cyclo[C(CH2CH2)CHCHCHCH]_ads → cyclo[C(CHCH2)CHCHCHCH]_ads + H_ads at the ruthenium (10-11) surface was studied in harmonic transition-state theory on RPBE//rev-vdW-DF2, where its log10(kf/s⁻¹) at 200 °C equals 11.3, its log10(kf/s⁻¹) at 300 °C equals 11.6, its log10(kf/s⁻¹) at 400 °C equals 11.9 and its log10 of the reverse reaction rate per site in s⁻¹ at unit coverages and 300 °C equals 4.7.

Within DFT-PBEsol, a (11-28)-oriented surface of Co (space group #194) (unreconstructed, vicinal to (0001)) (remark: not checked against measurements) is found to have a surface energy of 2.99 J/m². Experiment gives Co (phase not stated) a mean surface energy of 2.282 J/m² (high temperature, printed temperature unit doubtful).

The reaction Ru(dmbd)(CO)3 → Ru(dmbd)(CO)2* + CO* (Ru(dmbd)(CO)3 = tricarbonyl(2,3-dimethylbutadiene)ruthenium) on clean (111) surface of platinum (1.07 nm² cell) was studied in rev-vdW-DF2//r2SCAN+rVV10 (remark: not checked against measurements; its electronic state is in doubt), where its annealed-surface reaction energy, separated reactants to adsorbed products equals -3.55 eV.

the gas-phase ion-pair formation e⁻ + ZnClI → ZnI⁺ + Cl⁻ + e⁻ was studied in r2SCAN-D4//ωB97X-D3(BJ) (remark: not checked against measurements), where its thermodynamic energy threshold E_thr at 0 K equals 9.22 eV.

A surface Ru atom (bonded to 6 Al and 4 Ru, and to Cl of the adsorbate; 0.1 Å above the adsorbate-free surface's top heavy atom; one of 2 alike) beside intact adsorbed SiHCl3 on clean RuAl(110) slab (coverage 1.00 per nm²) was studied in r2SCAN ΔSCF on r2SCAN+rVV10 geometries (remark: its lab check passed, but had no case like this; its calibration, in a metal, may not carry over; at best metastable, as a reacted form is lower), where its Fermi-referenced Ru 3d5/2 XPS binding energy calibrated to a single measured peak equals 278.68 eV.

GaN:Ca,Zr (4.17 and 4.17 cat%, respectively), layered hexagonal structure with the layers fixed flat (stress-free, one quasi-random Ga44Ca2Zr2N48 cell) was studied in DFT (LDA) (remark: not checked against measurements), where its total energy relative to the wurtzite structure equals 400.8 meV per formula unit.

NbRhP (space group Pnma) (r2SCAN structure, axes b < a < c) was studied in LAK + Boltzmann transport with a constant mean free path (remark: not checked against measurements), where its relative resistivity change in a transverse magnetic field (orbital effect, averaged over three axes, B times mean free path of 100 T nm) equals 2.1 %, its relative resistivity change in a transverse magnetic field (orbital effect, averaged over three axes, B times mean free path of 1000 T nm) equals 55 %, its orbital Δρ/ρ (B ∥ I, three-axis average, Bℓ = 100 T nm) equals 1.6 % and its orbital Δρ/ρ (B ∥ I, three-axis average, Bℓ = 1000 T nm) equals 33 %.

CH3C* on Ir(111) (1.03 nm² cell) was studied in optB88-vdW//rev-vdW-DF2, where its integral formation energy per adsorbate at 1.0 nm⁻², CH4(g)/H2(g) references equals 0.71 eV, its integral formation energy per adsorbate at 2.9 nm⁻², CH4(g)/H2(g) references equals 0.77 eV, its integral formation energy per adsorbate at 3.9 nm⁻², CH4(g)/H2(g) references equals 0.81 eV, its integral formation energy per adsorbate at 4.8 nm⁻², CH4(g)/H2(g) references equals 0.85 eV, its integral formation energy per adsorbate at 5.8 nm⁻², CH4(g)/H2(g) references equals 0.89 eV and its integral formation energy per adsorbate at 6.8 nm⁻², CH4(g)/H2(g) references equals 0.94 eV.

A free-standing 1.64 nm diameter [100] nanowire of As1 Ta1 (space group #109) (42 atoms per repeat, as Ta21As21) was studied in DFT (r2SCAN), where its bond deficit of the ideal cut normalised to the bulk bond count (r_cut = 3.13 Å) equals 14 % and its fraction of atoms with CN < CN_bulk in the ideal bulk-truncated structure equals 40 %.

The reaction N-H* + SiMe3Cl → N-SiMe2Cl* + CH4 (first ligand exchange) on β-Si3N4(0001) terminated with 6.0 NH2 and 6.0 NH groups per nm² (1.50 nm² cell) was studied in r2SCAN+rVV10, where its difference in zero-point energy between the transition state and the adsorbed state equals -0.08 eV, its ΔZPE of the transition state relative to the separated reactants equals -0.05 eV, its zero-point energy correction to the adsorption energy before reaction equals 0.03 eV and its change in zero-point energy from the separated reactants to the separated products equals -0.03 eV.

Within RPBE on rescaled r2SCAN geometries, an excess oxygen atom in a-Ir45Ta55 (in one cell, at the highest saddle of the easiest endless path, with nearby atoms Ta 1.98, Ir 2.00, Ta 2.07, Ta 2.41 Å away, without zero-point energy) (remark: not checked against measurements; for H in metallic glasses such barriers are mostly above the measured ones; a learned potential made the glass) is found to have an energy barrier to permeation per permeating atom measured from gas-phase O2 (S = 1) of -1.09 eV and an Ea,diff of 1.68 eV.

Within HSE06-D3(BJ) on r2SCAN+rVV10 geometries, one Xe atom on free-standing monolayer h-BN with a ten-atom hole (two fused rings) whose 8 rim atoms each carry one H (the relaxed defect's two sides differ, and one is called the upper, in its physisorption well on the way out below) is found to have a computed band gap at Γ for a periodic sheet of 94 atoms of 5.63 eV.

CH2N* -> HCN* + H* on IrSi(011) with Si termination, in the b < a < c setting was studied in optB88-vdW//rev-vdW-DF2 (remark: the same calculation in rev-vdW-DF2 missed its lab check), where its Ea from the adsorbed reactant equals 1.23 eV.

the gas-phase dissociative electron attachment e⁻ + ZnEtF → ZnEt⁻ + F was studied in r2SCAN-D4//ωB97X-D3(BJ) (remark: not checked against measurements), where its thermodynamic energy threshold E_thr at 0 K equals 4.76 eV.

A free-standing 1.06 nm diameter [111] nanowire of Rh (space group #225) (42 atoms per repeat) was studied in PBEsol on rescaled r2SCAN geometries (remark: functionals differ widely on its moments), where its DOS at EF equals 1.77 states/(eV atom).

the third transition state in the aqueous cleavage of the Mo-O bond of MoO2(OH)-OMoO2OH (a cluster model of MoO3) by H2O2 (keeping its O-O bond) (3 further explicit waters, etchant at 1 mol/L, a path on which the metal first binds the new group; at this point: Mo-O breaks) was studied in B3LYP-D4/C-PCM, where its distance between the central Mo and the leaving O equals 2.978 angstrom and its unsigned wavenumber of the imaginary mode equals 54 cm⁻¹.

The reaction SiH2Cl* → SiH2* + Cl* (decomposition of an adsorbed fragment; the group's Cl moves to a surface Si atom that is three or more bonds from its site, and its Si atom bonds to a surface Si atom that is two bonds from its site) at the two atoms of one dimer (Si-SiH2Cl and Si-Cl) on otherwise clean Si(001)-2×1, strained by +1.5% in its plane (2.44 nm² cell) was studied in transition-state theory on HSE06-D3(BJ)//r2SCAN+rVV10 (remark: r2SCAN+rVV10 missed its lab check on barriers; a bare dimer is flat rather than buckled in some state; on this stretched face a flat dimer may be lower; the path was followed in a higher electronic state), where its base-10 logarithm of the rate constant (s⁻¹) at 400 °C, with the start of the path as the reference state equals 5.7, its base-10 logarithm of the rate constant (s⁻¹) at 600 °C, with the start of the path as the reference state equals 7.2, its base-10 logarithm of the rate constant (s⁻¹) at 800 °C, with the start of the path as the reference state equals 8.1 and its base-10 logarithm of the rate constant (s⁻¹) at 1000 °C, with the start of the path as the reference state equals 8.7.

Within LAK on r2SCAN geometries, a Zn atom (bonded to 4 O at 1.95 to 2.12 Å) in amorphous In-Ga-Zn oxide (In:Ga:Zn = 5:1:6) (defect-free, quenched sample 2) (remark: such values missed their lab check; a learned potential made the glass) is found to have a C_Q(⁶⁷Zn) of 23.7 MHz.

Within DFT (r2SCAN), an O atom (bonded to 2 Ga and 1 Zn; 2.99 Å from the defect) at interstitial H (charge +1; as a hydroxyl; nearest metals Zn at 2.2 Å, Zn at 2.4 Å, Ga at 2.4 Å, Zn at 2.5 Å and Zn at 2.5 Å) in amorphous 1:3:2 indium-gallium-zinc oxide (remark: such values missed their lab check; a learned potential made the glass) is found to have an electric quadrupole coupling constant C_Q of the O-17 nucleus of 3.87 MHz and a ηQ of 0.46.

Within LAK on r2SCAN geometries, a Zn atom (bonded to 4 O; 2.98 Å from the defect) at interstitial H (charge -1; as H on metal; nearest metals In at 1.8 Å, Zn at 2.3 Å, In at 2.8 Å, Zn at 3.0 Å and Zn at 3.1 Å) in amorphous 4:2:3 indium-gallium-zinc oxide (remark: such values missed their lab check; a learned potential made the glass; usually not the lowest form at this charge) is found to have a C_Q(⁶⁷Zn) of -13.7 MHz.

The reaction Zr* + 4 F* + 2 SiH4(g) → Zr vacancy + ZrH2F2(g) + 2 SiH3F(g) at a top Zr atom (originally bonded to 6 F) on β-ZrF4(100) (1.54 nm² cell) was studied in HSE06-D3(BJ)//r2SCAN+rVV10 (remark: r2SCAN+rVV10 missed its lab check on which materials etch), where its overall ΔE per removed atom equals 5.36 eV.

Within PBEsol on r2SCAN+rVV10 geometries, a polar Pca2_1 Hf0.5Zr0.5O2(001) slab between the Ti faces of two TiN(111) electrodes shorted together (8 cation planes thick, ordered alloy, rock-salt TiN strained to fit the film, abrupt single-domain model, polarization counted from cubic fluorite, with 1/2 F added for each outermost cation at its top interface, at the bottom electrode) (remark: the same calculation in r2SCAN+rVV10 missed its lab check; sensitive to spin; includes any change in the interface's bonding) is found to have an n-type SBH difference between polarization states (away from minus toward the electrode) of 0.31 eV.

a single N-for-O substitution in an amorphous oxide with cation composition In:Ga:Zn = 3:1:2 (at an O site originally bonded to Zn at 1.94 Å, Ga at 1.95 Å, Zn at 2.06 Å, In at 2.24 Å) was studied in HSE06 (relaxed in HSE06) (remark: a learned potential made the glass; not checked against measurements, and a related check on crystals missed; one site in one model; may include the glass's own relaxation), where its (+/0) thermodynamic transition level below the conduction band edge equals 0.25 eV, its (0/-) thermodynamic transition level below the conduction band edge equals 1.26 eV, its (+/-) thermodynamic transition level above the valence band edge equals 1.38 eV, its (+/0) thermodynamic transition level above the valence band edge equals 1.88 eV and its (0/-) thermodynamic transition level above the valence band edge equals 0.87 eV.

Within PBEsol + Landauer transport, the Al-terminated θ-CuAl2(110) / 4 atomic planes of Mo2N (fcc metal with ordered N in half of its octahedral holes)(001) / Al-terminated θ-CuAl2(110) junction (listed from the bottom up, matched at 5:6:5 surface cells, strained by up to 3.2%, each crystal's close-packed rows turned from the last one's by 16° then 16°) (remark: the same calculation in r2SCAN missed its lab check on sharp joins of pure metals; an idealized interface; may not be converged; a lower structure may exist) is found to have a resistance–area product (RA) of 3.30 fΩ m², a 1 − T̄ (T̄ = mean electron transmission probability) of 75.3 % and a conductance per area from the Landauer formula of 0.2284 ×10¹⁵ S/m².